Calculated properties

According to PBE, TiSiO4 (titanium orthosilicate) (Cmmm) has a lowest zone-center optical phonon frequency (negative if imaginary) of 25.51 cm^-1.
At the PBE level, ordered AgNaCl1.5Br0.5 (Pmm2) shows a D_calc of 3.949 g/cm^3, an average distance from each atom to its closest neighbor of 2.810 Å, a unit cell dimension a of 4.071 Å, a b of 5.788 Å, a lattice parameter c of 7.995 Å and an average of the 6 shortest interatomic distances from the Na site of 2.895 Å.
At the PBE level, a freestanding sheet of As4P3Br3 (uniaxial ε = +2.4% along the shortest lattice translation) shows a unit cell dimension a of 3.737 Å, a b of 24.64 Å, an average distance from each atom to its closest neighbor of 2.509 Å, a thickness between the outermost atoms of 4.235 Å, a shortest Br–neighbor distance in the first coordination shell of 2.673 Å and a first-shell Br bond distance (max.) of 2.839 Å.
At the PET-MAD-S 1.6+D3(BJ) (machine-learned potential) level, Rb4PtPdF12 (R-3m) shows a cell volume per atom of 16.8 Å³/atom.